First-principles data

IrNb4Ti4 in I4/mmm, tetragonal was studied in r2SCAN meta-GGA, where its spectral width of the hyperbolic regime equals 0.00 eV and its average interband contribution to Im(ε) in the 800–2500 nm range equals 60.
Within r2SCAN meta-GGA, InZnIrCa in Cmc21, orthorhombic is found to have a spectral width of the hyperbolic regime of 0.00 eV and an average interband contribution to Im(ε) in the 800–2500 nm range of 38.
Within r2SCAN meta-GGA, Zn7Ni2La3 in R-3m, rhombohedral is found to have a spectral width of the hyperbolic regime of 0.00 eV and an average interband contribution to Im(ε) in the 800–2500 nm range of 52.
InCu3La3 in Cmcm, orthorhombic was studied in r2SCAN meta-GGA, where its spectral width of the hyperbolic regime equals 0.00 eV and its average interband contribution to Im(ε) in the 800–2500 nm range equals 47.
Within r2SCAN meta-GGA, Ga2Ni2Ca in P4/nmm, tetragonal is found to have a spectral width of the hyperbolic regime of 0.00 eV and an average interband contribution to Im(ε) in the 800–2500 nm range of 43.
ZnZr4GeC2 in P-6m2, hexagonal was studied in r2SCAN meta-GGA, where its spectral width of the hyperbolic regime equals 0.00 eV and its average interband contribution to Im(ε) in the 800–2500 nm range equals 36.
AlGaSr2 in P21/m, monoclinic was studied in r2SCAN meta-GGA, where its spectral width of the hyperbolic regime equals 0.00 eV and its average interband contribution to Im(ε) in the 800–2500 nm range equals 18.
Al9PdCa in P63/mmc, hexagonal was studied in r2SCAN meta-GGA, where its spectral width of the hyperbolic regime equals 0.00 eV and its average interband contribution to Im(ε) in the 800–2500 nm range equals 63.
Zn7Al in I4/mmm was studied in r2SCAN meta-GGA, where its spectral width of the hyperbolic regime equals 0.00 eV and its average interband contribution to Im(ε) in the 800–2500 nm range equals 29.
Within r2SCAN meta-GGA, AuRh2Mg3Y3 in P-62m, hexagonal is found to have a spectral width of the hyperbolic regime of 0.00 eV and an average interband contribution to Im(ε) in the 800–2500 nm range of 44.
Tl2Hg2Ba in P42/mnm, tetragonal was studied in r2SCAN meta-GGA, where its spectral width of the hyperbolic regime equals 0.00 eV and its average interband contribution to Im(ε) in the 800–2500 nm range equals 45.
IrMg2P in Amm2, orthorhombic was studied in r2SCAN meta-GGA, where its spectral width of the hyperbolic regime equals 0.00 eV and its average interband contribution to Im(ε) in the 800–2500 nm range equals 19.